diffusion of the pair of substitutional Al and a vacancy on Ta sites along the (10-11) twin boundary in WC-type TaN
functional: RPBE
remark: not checked against measurements; not relaxed in its magnetic state
migration barrier in the easiest direction minus the bulk's: -0.62 eV
migration barrier in the easiest direction minus the bulk's, plus the segregation energy: -2.31 eV